Within PBEsol ΔSCF on HSE06 geometries, a Si atom (bonded to 1 H at 1.65 Å, 2 Si at 2.33 Å and 2 Ge at 2.37 to 2.57 Å; bonded to the added H; 1.0 Å into the Si from the interface) at interstitial H (charge -1; 1.9 Å into the Si from the interface) in a stack of pseudomorphic Ge on Si(001) (remark: atoms' shifts narrowly missed their lab check; one small model of the interface; the frozen core made Si's shifts 12% too large in test molecules) is found to have a Si 2p binding energy shift with respect to the average in the interior of defect-free silicon of -0.35 eV, a Si 2p initial-state shift with respect to the average binding energy in the interior of the silicon without the defect of -0.32 eV and a final-state contribution to the Si 2p core-level shift relative to the mean line inside defect-free Si of -0.03 eV.
Within rev-vdW-DF2, CH$_{3}$N(CH$_{3}$)CH$_{2}$C(CH$_{3}$)O on the Al/Cu-terminated η2-CuAl(001) surface, with a the longest and b the shortest cell axis is found to have a shortest interfacial C–Al bond, adsorbate C to surface Al of 2.08 Å, a shortest interfacial O–Al bond, adsorbate O to surface Al of 1.77 Å, a shortest interfacial N–Al bond, adsorbate N to surface Al of 2.12 Å, a r$_{max}$(C–C), adsorbate-internal bonds of 1.54 Å, an internal C-O bond length of the adsorbate of 1.43 Å and a longest C–N bond in the adsorbed species of 1.51 Å.
An O atom (neighbours Ga at 1.83 Å (which has 4 O), Ga at 1.89 Å (4 O), Ga at 2.14 Å (5 O); 1.45 Å from the defect) at an O vacancy (charge +2; the missing O was bonded to 1 In and 2 Ga; nearest metals Ga at 1.7 Å, Ga at 2.3 Å, In at 2.5 Å, Ga at 3.0 Å and Ga at 3.2 Å) in a-In-Ga-O (cation ratio In:Ga = 1:5) was studied in r2SCAN with a full core hole (remark: such values missed their lab check; a learned potential made the glass), where its O K-edge absorption onset shift relative to the same atom without the defect equals -0.50 eV and its O K-edge XAS spectral centroid relative to that of the same atom in the absence of the defect equals -0.38 eV.
hexagonal wurtzite CdS (P6₃mc) containing 2.8×10²⁰ Cl per cm³ on S sites, 1.39% of them (non-SOC calculation, ordered array of charge-neutral dopants, undoped r2SCAN+rVV10 cell parameters) was studied in TASK on r2SCAN geometries (remark: not checked against measurements), where its E$_{F}$ − E$_{C}$ (undoped host with the same number of electrons in jellium) equals 0.574 eV.